DFT results

| Compound | Space group | Theory | Result |
|---|---|---|---|
| KHS₄ | P1̄ | r2SCAN+rVV10 | principal component of the electric field gradient at the potassium site -1.07 ×10²¹ V/m²; EFG asymmetry parameter η at the K site 0.42; K quadrupolar coupling constant CQ (absolute value) 1.56 MHz; highest NQR transition frequency for K 0.800 MHz; principal component of the electric field gradient at the hydrogen site 1.60 ×10²¹ V/m²; EFG asymmetry parameter η at the H site 0.24 |
| CuGe₁₂Si₁₆P₃ | P1 | r2SCAN | principal component of the electric field gradient at the copper site -2.38 ×10²¹ V/m²; EFG asymmetry parameter η at the Cu site 0.56; Cu quadrupolar coupling constant CQ (absolute value) 12.6 MHz; highest NQR transition frequency for Cu 6.64 MHz |
| Na2Sb2(C2O4)F6 | C2/c | r2SCAN | principal component of the electric field gradient at the sodium site -0.73 ×10²¹ V/m²; EFG asymmetry parameter η at the Na site 0.63; Na quadrupolar coupling constant CQ (absolute value) 1.84 MHz; highest NQR transition frequency for Na 0.978 MHz; principal component of the electric field gradient at the antimony site -31.0 ×10²¹ V/m²; EFG asymmetry parameter η at the Sb site 0.14 |
| C₁₆H₂₈N₂O₄ | P1̄ | r2SCAN+rVV10 | principal component of the electric field gradient at the nitrogen site -9.51 ×10²¹ V/m²; EFG asymmetry parameter η at the N site 0.03; N quadrupolar coupling constant CQ (absolute value) 4.70 MHz; highest NQR transition frequency for N 3.56 MHz |
| Na2AgYBr6 | R3 | r2SCAN+rVV10 | principal component of the electric field gradient at the silver site 0.78 ×10²¹ V/m²; EFG asymmetry parameter η at the Ag site 0.00; principal component of the electric field gradient at the yttrium site -0.168 ×10²¹ V/m²; EFG asymmetry parameter η at the Y site 0.00 |
| Ca₂Cu₂US₅ | C2/m | r2SCAN | principal component of the electric field gradient at the calcium site 2.15 ×10²¹ V/m²; EFG asymmetry parameter η at the Ca site 0.75; Ca quadrupolar coupling constant CQ (absolute value) 2.12 MHz; highest NQR transition frequency for Ca 0.428 MHz; principal component of the electric field gradient at the copper site 2.14 ×10²¹ V/m²; EFG asymmetry parameter η at the Cu site 0.22 |
| Sc₄CoRh₂Ga | R3̄m | r2SCAN | principal component of the electric field gradient at the cobalt site 0.61 ×10²¹ V/m²; EFG asymmetry parameter η at the Co site 0.00; Co quadrupolar coupling constant CQ (absolute value) 6.24 MHz; highest NQR transition frequency for Co 1.34 MHz; principal component of the electric field gradient at the rhodium site -0.84 ×10²¹ V/m²; EFG asymmetry parameter η at the Rh site 0.00 |
| YBi₂O₄I | P4/mmm | r2SCAN | principal component of the electric field gradient at the yttrium site -1.44 ×10²¹ V/m²; EFG asymmetry parameter η at the Y site 0.00; principal component of the electric field gradient at the bismuth site -20.8 ×10²¹ V/m²; EFG asymmetry parameter η at the Bi site 0.00; Bi quadrupolar coupling constant CQ (absolute value) 213 MHz; highest NQR transition frequency for Bi 35.4 MHz |
| Hg₂SnSe₄ | I4̄ | r2SCAN+rVV10 | principal component of the electric field gradient at the tin site -1.66 ×10²¹ V/m²; EFG asymmetry parameter η at the Sn site 0.00; principal component of the electric field gradient at the selenium site 19.5 ×10²¹ V/m²; EFG asymmetry parameter η at the Se site 0.67 |
| Ag2Br3Cl | Pm | r2SCAN+rVV10 | principal component of the electric field gradient at the chlorine site -12.1 ×10²¹ V/m²; EFG asymmetry parameter η at the Cl site 0.01; Cl quadrupolar coupling constant CQ (absolute value) 24.0 MHz; highest NQR transition frequency for Cl 12.0 MHz |
| CoZr₆Cl₁₅ | Im3̄m | r2SCAN | principal component of the electric field gradient at the cobalt site 0.00 ×10²¹ V/m²; principal component of the electric field gradient at the zirconium site -5.42 ×10²¹ V/m²; EFG asymmetry parameter η at the Zr site 0.00; Zr quadrupolar coupling constant CQ (absolute value) 23.1 MHz; highest NQR transition frequency for Zr 6.92 MHz |
| YbNiB₄ | Pbam | r2SCAN | principal component of the electric field gradient at the nickel site 4.14 ×10²¹ V/m²; EFG asymmetry parameter η at the Ni site 0.22; Ni quadrupolar coupling constant CQ (absolute value) 16.2 MHz; highest NQR transition frequency for Ni 8.18 MHz |
| LaMnSi | P4/nmm | r2SCAN | principal component of the electric field gradient at the lanthanum site 5.12 ×10²¹ V/m²; EFG asymmetry parameter η at the La site 0.00; La quadrupolar coupling constant CQ (absolute value) 25.5 MHz; highest NQR transition frequency for La 5.46 MHz; principal component of the electric field gradient at the manganese site 0.03 ×10²¹ V/m²; principal component of the electric field gradient at the silicon site 1.21 ×10²¹ V/m² |
| ScNiAl₂ | Cmcm | r2SCAN | principal component of the electric field gradient at the scandium site -3.37 ×10²¹ V/m²; EFG asymmetry parameter η at the Sc site 0.74; Sc quadrupolar coupling constant CQ (absolute value) 17.9 MHz; highest NQR transition frequency for Sc 3.62 MHz; principal component of the electric field gradient at the nickel site 2.50 ×10²¹ V/m²; EFG asymmetry parameter η at the Ni site 0.36 |
| TlGeON | Pca2₁ | r2SCAN+rVV10 | principal component of the electric field gradient at the oxygen site 8.49 ×10²¹ V/m²; EFG asymmetry parameter η at the O site 0.18; O quadrupolar coupling constant CQ (absolute value) 5.26 MHz; highest NQR transition frequency for O 1.57 MHz; principal component of the electric field gradient at the nitrogen site -5.56 ×10²¹ V/m²; EFG asymmetry parameter η at the N site 0.06 |
| Na₃TlCl₆ | P3̄1c | r2SCAN+rVV10 | principal component of the electric field gradient at the thallium site -2.95 ×10²¹ V/m²; EFG asymmetry parameter η at the Tl site 0.00; principal component of the electric field gradient at the chlorine site 12.1 ×10²¹ V/m²; EFG asymmetry parameter η at the Cl site 0.18; Cl quadrupolar coupling constant CQ (absolute value) 24.0 MHz; highest NQR transition frequency for Cl 12.1 MHz |